Calculated properties

compound & symmetry & case & functional & remark & substitutional energy [eV] \\
\hline
MgZn2S3 & P31m & P substituting for S (next to 4 Zn), 1 in 18 & LDA & doubtful: it includes the strain energy of another functional's geometry & 2.86 \\
SrRu4Sb12 & Im-3 & Bi substituting for Sb, 1 in 24 & HSE06 & - & 0.51 \\
cubic ThPdPb & F$\bar{4}$3m, no. 216 & Pd-site Co (Co$_{Pd}$), 1 of 8 replaced & r2SCAN & - & 1.86 \\
Ti6Ni7Al16 & Fm-3m & Co substituting for Ni (site 1 of 2), 1 in 7 & PBEsol & - & -0.03 \\
Sb2Te3 & Fdd2 & Cd substituting for Sb, 1 in 12 & PBEsol & doubtful & -0.17 \\
hexagonal Mg$_{3}$Pd$_{2}$AuGa$_{3}$ & P$\bar{6}$2m, no. 189 & Mg-site Mn (Mn$_{Mg}$), 1 of 9 replaced & r2SCAN & - & 0.42 \\
BiBr & P-1 & Sn substituting for Bi (site 1 of 4), 1 in 16 & PBEsol+D3(BJ) & doubtful: it relaxed to a cell whose proportions differ from the given one's by over 8% & 0.07 \\
tetragonal Pd$_{6}$AuAg & P4/mmm, no. 123 & Pd-site Ni (Ni$_{Pd}$) (next to 4 Ag and 8 Pd), 1 of 24 replaced & SevenNet-l3i5 (machine-learned potential) & - & 0.53 \\